Calculated properties

underdense amorphous InGaZnO4 of density 5.53 g/cm³, In atom (with a share of the trapped electrons; neighbours O at 2.22, 2.23 and 2.26 Å; H at 1.82 Å; nearest metal In at 2.84 Å; 1.82 Å from the defect) at an O vacancy holding one H (charge -1; as H on metal; the missing O was bonded to 4 In; nearest metals In at 1.9 Å, In at 2.0 Å, In at 2.5 Å, In at 2.7 Å and Ga at 3.6 Å) by LAK on r²SCAN geometries (remark: such values missed their lab check, which had only other elements; a learned potential made the glass; metals trap two of the electrons, and in HSE06 such forms are almost never as stable as charge +1; includes a lasting rearrangement of the glass) → C_Q (e²qQ/h) of ¹¹⁵In -337 MHz, quadrupolar asymmetry 0.31